CdHgZn2Se4 in P3m1, +1% biaxial strain in the (11-20) plane by MACE-MPA-0 (machine-learned potential) → ΔE vs. the undeformed cell 1.333 meV per atom, average in-plane stress (σxx + σyy)/2 (tensile > 0) 0.793 GPa
Ge13Si3 in Cm, -1% uniaxial strain along [010] by Tersoff (force field) → ΔE vs. the undeformed cell 1.008 meV per atom, applied uniaxial stress (σ > 0 for tension) -1.441 GPa
Sb2Te3, sheet, +1% biaxial strain in its plane by PBE+D3(BJ) → ΔE vs. the undeformed cell 1.244 meV per atom, mean normal membrane stress (tension positive) 0.774 N/m
MgGeN2 in P3m1, +2.25% shear strain between [1-100] and [0001] by PET-MAD-S 1.6+D3(BJ) (machine-learned potential) → ΔE vs. the undeformed cell 1.289 meV per atom, τ_shear 1.515 GPa
SnGe2Si3N8 in Pm, -1% uniaxial strain along [001] by PBE+D3(BJ) → ΔE vs. the undeformed cell 0.826 meV per atom, applied uniaxial stress (σ > 0 for tension) -2.181 GPa
Pt3Ag in Cmmm, -1.5% uniaxial strain along [001], other dimensions held by EAM (force field) → ΔE vs. the undeformed cell 4.200 meV per atom, applied uniaxial stress (σ > 0 for tension) -6.111 GPa
Mg4SeTe3 in P3m1, +0.75% biaxial strain in the (0001) plane by vdW-DF-cx → ΔE vs. the undeformed cell 0.658 meV per atom, average in-plane stress (σxx + σyy)/2 (tensile > 0) 0.454 GPa
8H-silicon carbide, +3% biaxial strain in the (0001) plane by GGA-PBEsol → ΔE vs. the undeformed cell 32.31 meV per atom, average in-plane stress (σxx + σyy)/2 (tensile > 0) 15.73 GPa
LiAgCl2 in R-3m, -1.6% uniaxial strain along [1-100] by GGA-PBEsol → ΔE vs. the undeformed cell 0.494 meV per atom, applied uniaxial stress (σ > 0 for tension) -0.492 GPa
InAl3As4 in P-43m, +0.75% uniaxial strain along [001] by GFN1-xTB (tight binding) → ΔE vs. the undeformed cell 0.137 meV per atom, applied uniaxial stress (σ > 0 for tension) 0.267 GPa
SnGe3Si2N8 in Pm, +0.8% uniaxial strain along [010] by GGA-PBEsol → ΔE vs. the undeformed cell 0.851 meV per atom, applied uniaxial stress (σ > 0 for tension) 2.886 GPa
PtNi3Al4 in P4/mmm, +2% biaxial strain in the (100) plane by PET-OMat-S (machine-learned potential) → ΔE vs. the undeformed cell 3.695 meV per atom, average in-plane stress (σxx + σyy)/2 (tensile > 0) 2.332 GPa
Ca2CoAg in P4/mmm, +2% biaxial strain in the (001) plane, other dimensions held by MACE-MPA-0 (machine-learned potential) → ΔE vs. the undeformed cell 4.600 meV per atom, average in-plane stress (σxx + σyy)/2 (tensile > 0) 1.493 GPa
B1 yttrium mononitride, -1.6% biaxial strain in the (001) plane by PET-OMat-S (machine-learned potential) → ΔE vs. the undeformed cell 8.512 meV per atom, average in-plane stress (σxx + σyy)/2 (tensile > 0) -6.008 GPa
SnSiO4 in Cmmm, -2% biaxial strain in the (001) plane by SevenNet-l3i5 (machine-learned potential) → ΔE vs. the undeformed cell 8.713 meV per atom, average in-plane stress (σxx + σyy)/2 (tensile > 0) -6.805 GPa
HfVN2 in P4/mmm, -3.6% uniaxial strain along [100] by MACE-MPA-0 (machine-learned potential) (remark: not the ground state) → ΔE vs. the undeformed cell 14.01 meV per atom, applied uniaxial stress (σ > 0 for tension) -12.20 GPa
MoSSe in P-6m2, +3% biaxial strain in the (0001) plane, other dimensions held by GFN1-xTB (tight binding) (remark: doubtful: it relaxed to a cell whose proportions differ from the given one's by over 8%) → ΔE vs. the undeformed cell 17.54 meV per atom, average in-plane stress (σxx + σyy)/2 (tensile > 0) 4.670 GPa
CuGaBr4 in C2/m, +1% uniaxial strain along [010] by SevenNet-l3i5+D3(BJ) (machine-learned potential) → ΔE vs. the undeformed cell 0.212 meV per atom, applied uniaxial stress (σ > 0 for tension) 0.211 GPa
orthorhombic sodium fluoborate, +1% biaxial strain in the (100) plane by RPBE → ΔE vs. the undeformed cell 0.407 meV per atom, average in-plane stress (σxx + σyy)/2 (tensile > 0) 0.458 GPa
Zn4Ga2O7 in P6_3/mmc, +1.5% uniaxial strain along [11-20] by MACE-MPA-0 (machine-learned potential) → ΔE vs. the undeformed cell 0.868 meV per atom, applied uniaxial stress (σ > 0 for tension) 1.593 GPa
La4HfTi3O14 in R-3m, -2.4% biaxial strain in the (0001) plane by PET-MAD-S 1.6+D3(BJ) (machine-learned potential) → ΔE vs. the undeformed cell 16.30 meV per atom, average in-plane stress (σxx + σyy)/2 (tensile > 0) -8.716 GPa
wurtzite ZnO in P63mc, +3% biaxial strain in the (0001) plane by BLYP → ΔE vs. the undeformed cell 13.86 meV per atom, average in-plane stress (σxx + σyy)/2 (tensile > 0) 5.909 GPa
In2Ga2PAs2Sb in Pmm2, +0.8% uniaxial strain along [001] by PBEsol+D3(BJ) → ΔE vs. the undeformed cell 0.234 meV per atom, applied uniaxial stress (σ > 0 for tension) 0.449 GPa
CaCeZr2O7 in Imma, +3% biaxial strain in the (100) plane by GGA-PBE → ΔE vs. the undeformed cell 20.00 meV per atom, average in-plane stress (σxx + σyy)/2 (tensile > 0) 7.765 GPa
bismuth trichloride, nanosheet, +2.4% biaxial strain in its plane by PBEsol+D3 → ΔE vs. the undeformed cell 0.928 meV per atom, mean normal membrane stress (tension positive) 0.368 N/m
cubic perovskite barium titanium oxide, -1.5% biaxial strain in the (110) plane by rigid-ion Morse (force field) → ΔE vs. the undeformed cell 6.465 meV per atom, average in-plane stress (σxx + σyy)/2 (tensile > 0) -5.506 GPa
CdHgSTe in P3m1, -0.5% uniaxial strain along [0001] by SevenNet-0+D3(BJ) (machine-learned potential) → ΔE vs. the undeformed cell 0.080 meV per atom, applied uniaxial stress (σ > 0 for tension) -0.174 GPa
Ga2AlAs3 in Imm2, +0.8% biaxial strain in the (001) plane by GGA-PBEsol → ΔE vs. the undeformed cell 0.989 meV per atom, average in-plane stress (σxx + σyy)/2 (tensile > 0) 0.879 GPa
MnFe2Ni3 in Pmmm, +1.5% biaxial strain in the (100) plane, other dimensions held by PET-OMat-S (machine-learned potential) → ΔE vs. the undeformed cell 5.743 meV per atom, average in-plane stress (σxx + σyy)/2 (tensile > 0) 5.222 GPa
Zn5S4Se in R3m, +1% uniaxial strain along [0001] by GGA-PBEsol → ΔE vs. the undeformed cell 0.655 meV per atom, applied uniaxial stress (σ > 0 for tension) 1.185 GPa
ZrMoS4 in P-6m2, +1.5% uniaxial strain along [11-20] by GFN1-xTB (tight binding) → ΔE vs. the undeformed cell 1.347 meV per atom, applied uniaxial stress (σ > 0 for tension) 1.458 GPa
SnSi2Ge3 in I-4m2, +1.5% biaxial strain in the (001) plane, other dimensions held by GFN1-xTB (tight binding) → ΔE vs. the undeformed cell 5.366 meV per atom, average in-plane stress (σxx + σyy)/2 (tensile > 0) 2.244 GPa